Simulation summary

Within r2SCAN+rVV10, initially bare monoclinic ZrO2(-111), after adsorbing 10.5 HF per nm² (1.33 nm² cell) (remark: a rebuilt layer, which a real surface needn't reach; from a provisional projection) is found to have an average ICOHP of the intact Zr–O back bonds before surface modification (lifted surface Zr bonded to 5 added F) of -3.30 eV and a mean ICOHP per surviving Zr–O back bond on the modified surface (lifted surface Zr bonded to 5 of the added F atoms) of -3.98 eV.